Simulation summary

wurtzite GaN (+3% biaxial strain in the (10-10) plane, other dimensions held) was studied in GGA-PBEsol, where its calculated band gap equals 1.35 eV. Experimentally, unstrained GaN (P63mc) has a band gap of 3.4 eV (bulk).
stannite Ag2ZnSnS4 (-0.5% biaxial strain in the (110) plane) was studied in HSE06, where its calculated band gap equals 1.39 eV.
tetragonal Au3Hg2In3Te8 (gold mercury indium telluride) in P-4 (on the lattice of Ag3Hg2In3Te8) was studied in HSE06, where its calculated band gap equals 0.00 eV.
Within HISS, orthorhombic VO2At in Cmcm is found to have a calculated band gap of 0.00 eV.
NiZnGe in Pmmm was studied in GGA-PBEsol, where its calculated band gap equals 0.00 eV.
Within HSE06, tetragonal K2Ba2BiSb (potassium barium bismuth antimonide) in P-4m2 is found to have a calculated band gap of 1.46 eV.
tetragonal Sc-Pt-Au compound Sc3Pt2Au in P4/mmm was studied in OFR2, where its calculated band gap equals 0.00 eV.
Within HISS, Hf2CuPdAl2 in C2/m is found to have a calculated band gap of 0.00 eV.